DFT results

r2SCAN + SOC predicts that holes in β-AuSe (space group C2/m) (remark: The undoped crystal's own electrons and holes change the coefficient by 10 μV/K or more up to 10²⁰ per cm³ at 300 K, up to 10²⁰ at 600 K and up to 10²⁰ at 900 K, and the second set's often at heavier doping and lower temperature too. Those values, of which some even have their sign reversed, hang on the overlap, and on giving electrons and holes the same relaxation time. r2SCAN can close a real gap. HSE06 gives these bands a gap of 0.15 eV) has a Seebeck coefficient at 600 K (doping 1e+18 per cm³) of -31 μV/K, a Seebeck coefficient at 600 K (doping 1e+19 per cm³) of -25 μV/K, a Seebeck coefficient at 600 K (doping 1e+20 per cm³) of 36 μV/K and a Seebeck coefficient at 600 K (doping 1e+21 per cm³) of 73 μV/K.
HSE06 + SOC gives free holes in MgCdSe₂ (space group #115) a Seebeck coefficient at 600 K (doping 1e+18 per cm³) of 649 μV/K, a Seebeck coefficient at 600 K (doping 1e+19 per cm³) of 452 μV/K, a Seebeck coefficient at 600 K (doping 1e+20 per cm³) of 263 μV/K and a Seebeck coefficient at 600 K (doping 1e+21 per cm³) of 113 μV/K.
r2SCAN + SOC predicts that free holes in BaSrZn₂O₂Te₂ (space group #156) has a Seebeck coefficient at 600 K (doping 1e+18 per cm³) of 525 μV/K, a Seebeck coefficient at 600 K (doping 1e+19 per cm³) of 329 μV/K, a Seebeck coefficient at 600 K (doping 1e+20 per cm³) of 149 μV/K and a Seebeck coefficient at 600 K (doping 1e+21 per cm³) of 47 μV/K.
HSE06 + SOC predicts that conduction electrons in BaRh₂Si₉ (space group #15) has a Seebeck coefficient at 600 K (doping 1e+18 per cm³) of 68 μV/K, a Seebeck coefficient at 600 K (doping 1e+19 per cm³) of -246 μV/K, a Seebeck coefficient at 600 K (doping 1e+20 per cm³) of -191 μV/K and a Seebeck coefficient at 600 K (doping 1e+21 per cm³) of -41 μV/K.
r2SCAN + SOC gives holes in C16H16CdN6O8 (space group P-1) (remark: The holes are so heavy that they may hop rather than move in bands, which the calculation assumes) a Seebeck coefficient at 600 K (doping 1e+18 per cm³) of 814 μV/K, a Seebeck coefficient at 600 K (doping 1e+19 per cm³) of 616 μV/K, a Seebeck coefficient at 600 K (doping 1e+20 per cm³) of 419 μV/K and a Seebeck coefficient at 600 K (doping 1e+21 per cm³) of 231 μV/K.
HSE06 + SOC gives electrons in RhB (space group P63/mmc) a Seebeck coefficient at 600 K (doping 1e+18 per cm³) of 0 μV/K, a Seebeck coefficient at 600 K (doping 1e+19 per cm³) of 0 μV/K, a Seebeck coefficient at 600 K (doping 1e+20 per cm³) of 0 μV/K and a Seebeck coefficient at 600 K (doping 1e+21 per cm³) of 0 μV/K.
r2SCAN + SOC predicts that free holes in CuPSe (space group #62) (remark: The undoped crystal's own electrons and holes change the coefficient by 10 μV/K or more up to 10²¹ per cm³ at 300 K, up to 10²¹ at 600 K and up to 10²¹ at 900 K, and the second set's often at heavier doping and lower temperature too. Those values, of which some even have their sign reversed, hang on the overlap, and on giving electrons and holes the same relaxation time. r2SCAN can close a real gap) has a Seebeck coefficient at 600 K (doping 1e+18 per cm³) of -20 μV/K, a Seebeck coefficient at 600 K (doping 1e+19 per cm³) of -20 μV/K, a Seebeck coefficient at 600 K (doping 1e+20 per cm³) of -16 μV/K and a Seebeck coefficient at 600 K (doping 1e+21 per cm³) of 28 μV/K.
r2SCAN + SOC predicts that free holes in SrSnV₂O₈ (space group #15) has a Seebeck coefficient at 600 K (doping 1e+18 per cm³) of 780 μV/K, a Seebeck coefficient at 600 K (doping 1e+19 per cm³) of 582 μV/K, a Seebeck coefficient at 600 K (doping 1e+20 per cm³) of 384 μV/K and a Seebeck coefficient at 600 K (doping 1e+21 per cm³) of 191 μV/K.
HSE06 + SOC gives conduction electrons in Ba₃Bi₂Te₂S₄ (space group #166) a Seebeck coefficient at 600 K (doping 1e+18 per cm³) of -286 μV/K, a Seebeck coefficient at 600 K (doping 1e+19 per cm³) of -171 μV/K and a Seebeck coefficient at 600 K (doping 1e+20 per cm³) of -57 μV/K.
HSE06 + SOC predicts that free holes in K₃(CO₃)F (space group #167) (remark: The holes are so heavy that they may hop rather than move in bands, which the calculation assumes) has a Seebeck coefficient at 600 K (doping 1e+18 per cm³) of 772 μV/K, a Seebeck coefficient at 600 K (doping 1e+19 per cm³) of 574 μV/K, a Seebeck coefficient at 600 K (doping 1e+20 per cm³) of 375 μV/K and a Seebeck coefficient at 600 K (doping 1e+21 per cm³) of 175 μV/K.
HSE06 + SOC predicts that free holes in BaZnS₂ (space group #62) has a Seebeck coefficient at 600 K (doping 1e+18 per cm³) of 613 μV/K, a Seebeck coefficient at 600 K (doping 1e+19 per cm³) of 416 μV/K, a Seebeck coefficient at 600 K (doping 1e+20 per cm³) of 226 μV/K and a Seebeck coefficient at 600 K (doping 1e+21 per cm³) of 76 μV/K.
HSE06 + SOC predicts that electrons in kesterite Ag2ZnGeS4 (space group I-4) has a Seebeck coefficient at 600 K (doping 1e+18 per cm³) of -381 μV/K, a Seebeck coefficient at 600 K (doping 1e+19 per cm³) of -194 μV/K and a Seebeck coefficient at 600 K (doping 1e+20 per cm³) of -63 μV/K.